DFT results

Si: the Si(001) surface with 2 B and 4 H added, structure dadbec by PBEsol => energy difference ΔE with respect to the starting configuration -2.74 eV